{"compound": "H2O(ad) → OH(ad) + H(ad) on Cp/Ru(0001) (Cp precoverage 1.9 × 10¹⁴ cm⁻²)", "system": "lateral cell area: 1.59 nm²", "method": "rev-vdW-DF2", "remark": "this method missed its lab check on clean surfaces' barriers", "activation barrier from the adsorbed reactant [eV]": 0.62, "reverse activation barrier from the separately adsorbed products [eV]": 1.15}
{"compound": "reaction Ni(Me-amd)2* → Ni(CH3NC(CH3)NCH2)(Me-amd)* + H* on Ni/Si-terminated NiSi(111) precovered with 7.8 Ni per nm²", "system": "1.54 nm² cell, Me-amd: N,N'-dimethylacetamidinate", "method": "rev-vdW-DF2", "remark": "this method missed its lab check on clean surfaces' barriers; the surface itself rearranges", "activation barrier from the adsorbed reactant [eV]": 0.74, "energy of the transition state relative to the gas-phase reactant [eV]": -4.01, "energy of the transition state less that on the clean surface, both relative to the gas [eV]": -0.54}
{"compound": "Si3H8(ads) → SiH3SiH2(ads) + SiH3(ads) on iPr-dad-precovered Co/Si-terminated CoSi(100) (0.6 iPr-dad per nm²)", "system": "1.56 nm² cell, iPr-dad: 1,4-diisopropyl-1,4-diazabutadiene", "method": "optB88-vdW//rev-vdW-DF2", "remark": "the same calculation in rev-vdW-DF2 missed its lab check on clean surfaces' barriers; an adsorbate has partly split; an adsorbed state may be short-lived; it may split as it lands", "activation barrier from the adsorbed reactant [eV]": 0.36}
{"compound": "CH3CH2I* dissociation to C2H5* + I* on O/Mo(110) with 10.7 O atoms/nm²", "system": "lateral cell area: 1.12 nm²", "method": "r2SCAN+rVV10//rev-vdW-DF2", "remark": "the same calculation in rev-vdW-DF2 missed its lab check on clean surfaces' barriers; the layer has a lower arrangement that the search missed; the barrier may be too high, as the path starts above the reactants' lowest state; the layer rearranges into a higher form than its reference, and a lower one may exist", "activation barrier from the adsorbed reactant [eV]": 0.77, "reverse activation barrier from the separately adsorbed products [eV]": 2.35, "energy of the transition state less that on the clean surface, both relative to the gas [eV]": 0.76}
{"compound": "cyclo[CH(SiI)CHCHCHCH]* splitting into cyclo[CH(Si)CHCHCHCH]* and I* on Si-terminated C49-TiSi2 (021) (lattice axes a < c < b)", "method": "optB88-vdW//rev-vdW-DF2", "remark": "the same calculation in rev-vdW-DF2 missed its lab check; the barrier may be too low, as DFT didn't follow the whole path", "activation barrier from the adsorbed reactant [eV]": 0.42}
{"compound": "surface dissociation step RuCl(CO)2* + * → Ru(CO)2* + Cl* on Al/Ru-terminated RuAl(110)", "method": "r2SCAN+rVV10//rev-vdW-DF2", "remark": "the same calculation in rev-vdW-DF2 missed its lab check; the slab's lower magnetic state isn't used", "activation barrier from the adsorbed reactant [eV]": 0.44}
{"compound": "the reaction Ti(CH3)Cl3* → TiCl3* + CH3* on Al-terminated γ-TiAl(110) precovered with 6.6 C2H5 per nm²", "system": "1.37 nm² cell", "method": "rev-vdW-DF2", "remark": "this method missed its lab check on clean surfaces' barriers; the surface itself rearranges; an adsorbed state may be short-lived; the barrier may be far too high, as the path may not begin at the reactant's lowest pose; the layer rearranges into a higher form than its reference, and a lower one may exist; may include a further rebuilding of the surface", "activation barrier from the adsorbed reactant [eV]": 3.00}
{"compound": "reaction ZrCp2Cl* → ZrCp2* + Cl* on Si-terminated ZrSi2(021) (axes c < a < b)", "method": "optB88-vdW//rev-vdW-DF2", "remark": "the same calculation in rev-vdW-DF2 missed its lab check", "activation barrier from the adsorbed reactant [eV]": 0.73}
{"compound": "Zr(C2H5)Br3* → Zr(C2H4)Br3* + H* on D0₂₃-ZrAl3(110), Al-terminated", "method": "rev-vdW-DF2", "remark": "this method missed its lab check; the barrier may be too low, as DFT didn't follow the whole path", "activation barrier from the adsorbed reactant [eV]": 0.71}
{"compound": "bromine loss from adsorbed SiBrCl (SiBrCl* → SiCl* + Br*) on the Mo/Si-terminated (110) slab of tetragonal MoSi2", "method": "r2SCAN+rVV10//rev-vdW-DF2", "remark": "the same calculation in rev-vdW-DF2 missed its lab check", "activation barrier from the adsorbed reactant [eV]": 0.09}
{"compound": "bond scission step Al(CH3)2Cl* → Al(CH3)2* + Cl* on the Al/Ir-terminated (110) facet of IrAl decorated with Al adatoms at 3.9 nm⁻²", "system": "lateral cell area: 1.02 nm²", "method": "rev-vdW-DF2", "remark": "this method missed its lab check on clean surfaces' barriers; it may split as it lands", "activation barrier from the adsorbed reactant [eV]": 0.37}
{"compound": "H loss from SiHCl3* to give SiCl3* and H* on the Si-terminated (10-12) facet of NbSi2 already carrying 5.2 I adatoms per nm²", "system": "lateral cell area: 1.53 nm²", "method": "RPBE//rev-vdW-DF2", "remark": "the surface itself rearranges; the reactant is unbound in this method, so this means little", "activation barrier from the adsorbed reactant [eV]": 1.34}
{"compound": "reaction Ta(HN(CH3)2)(N(CH3)2)3N* → Ta(N(CH3)2)3N* + HN(CH3)2* on N-terminated ε-TaN(10-11)", "method": "r2SCAN+rVV10//rev-vdW-DF2", "remark": "the same calculation in rev-vdW-DF2 missed its lab check", "activation barrier from the adsorbed reactant [eV]": 0.24}
{"compound": "reaction Al(N(CH3)2)(iPr-amd)* → Al(iPr-amd)* + N(CH3)2* on Al/Cu-terminated θ-CuAl2(101)", "system": "iPr-amd: N,N'-diisopropylacetamidinate", "method": "RPBE//rev-vdW-DF2", "activation barrier from the adsorbed reactant [eV]": 0.60}
{"compound": "dissociation of adsorbed AlCl3 into adsorbed AlCl2 and Cl on CH2CHCH2-precovered Al/Co-terminated CoAl(110) (3.3 CH2CHCH2/nm²)", "system": "lateral cell area: 0.91 nm²", "method": "optB88-vdW//rev-vdW-DF2", "remark": "the same calculation in rev-vdW-DF2 missed its lab check on clean surfaces' barriers; the barrier may be too high, as the path starts above the reactants' lowest state; the saddle has no imaginary mode on a rigid slab; the layer rearranges into a higher form than its reference, and a lower one may exist", "activation barrier from the adsorbed reactant [eV]": 0.70, "energy of the transition state relative to the gas-phase reactant [eV]": -1.60}
{"compound": "bond scission in Ni(CH2CHCH2)2* to give Ni(CH2CHCH2)* and CH2CHCH2* on the NiAl(110) slab terminated by Al and Ni and precovered with nickel at 22.4 atoms/nm²", "system": "lateral cell area: 0.94 nm²", "method": "rev-vdW-DF2", "remark": "this method missed its lab check on clean surfaces' barriers; the surface itself rearranges; the layer rearranges into a higher form than its reference, and a lower one may exist; an adsorbed state may be short-lived; the barrier may be too high, as the path starts above the reactants' lowest state; the saddle has no imaginary mode on a rigid slab; the saddle is mainly another motion than the bond's breaking", "activation barrier from the adsorbed reactant [eV]": 0.41}
{"compound": "the reaction HfHCpN* → HfHN* + (Cp)* on Hf/N-terminated HfN(100)", "method": "optB88-vdW//rev-vdW-DF2", "remark": "the same calculation in rev-vdW-DF2 missed its lab check; DFT didn't follow the whole path", "activation barrier from the adsorbed reactant [eV]": 1.49}
{"compound": "surface dissociation step CH2CHC* + * → CHCHC* + H* on Si/Ti-terminated Ti5Si3(0001)", "method": "r2SCAN+rVV10//rev-vdW-DF2", "remark": "the same calculation in rev-vdW-DF2 missed its lab check; run without spin, with rev-vdW-DF2's change with spin added; the program warned about an electronic state", "activation barrier from the adsorbed reactant [eV]": 0.78}
{"compound": "the reaction Rh(C2H4)2(acac)* → Rh(C2H4)(acac)* + C2H4* on Rh(211) precovered with 7.3 CO per nm²", "system": "1.78 nm² cell, acac: acetylacetonate", "method": "rev-vdW-DF2", "remark": "this method missed its lab check on clean surfaces' barriers; the barrier may be far too high, as the path may not begin at the reactant's lowest pose; a lower path may have been missed; DFT didn't follow the whole path", "activation barrier from the adsorbed reactant [eV]": 1.19, "energy of the transition state relative to the gas-phase reactant [eV]": -0.41}
{"compound": "the reaction Ir(cyclo[C(CH2CH2)CHCHCHCH])(chd)* → Ir(chd)* + cyclo[C(CH2CH2)CHCHCHCH]* on Ir(100)", "system": "chd: 1,3-cyclohexadiene", "method": "RPBE//rev-vdW-DF2", "remark": "an adsorbate's ring lies on the surface, and has nearly left its metal", "activation barrier from the adsorbed reactant [eV]": 0.91}
{"compound": "CHNH2* dissociation to NH2* + CH* on Mo5Si3(110)-Si", "method": "optB88-vdW//rev-vdW-DF2", "remark": "the same calculation in rev-vdW-DF2 missed its lab check", "activation barrier from the adsorbed reactant [eV]": 0.73}
{"compound": "reaction CH4* → CH3* + H* on Ru/Si-terminated CsCl-type RuSi(110) precovered with 8.2 CH3 per nm²", "system": "lateral cell area: 0.97 nm²", "method": "r2SCAN+rVV10//rev-vdW-DF2", "remark": "the same calculation in rev-vdW-DF2 missed its lab check on clean surfaces' barriers; the surface itself rearranges; the barrier may be too high, as the path starts above the reactants' lowest state; the layer rearranges into a higher form than its reference, and a lower one may exist", "activation barrier from the adsorbed reactant [eV]": 1.90}
{"compound": "dissociation of adsorbed NO into adsorbed N and O on Al-terminated Ni2Al3(10-11)", "method": "optB88-vdW//rev-vdW-DF2", "remark": "the same calculation in rev-vdW-DF2 missed its lab check", "activation barrier from the adsorbed reactant [eV]": 0.02}
{"compound": "TaSi2(10-12) surface reaction Si2Cl6* → SiCl2SiCl3* + Cl* (Si-terminated slab, 11.8 at./nm² of preadsorbed Si)", "system": "lateral cell area: 1.53 nm²", "method": "RPBE//rev-vdW-DF2", "remark": "the reactant is unbound in this method, so this means little", "activation barrier from the adsorbed reactant [eV]": 1.06}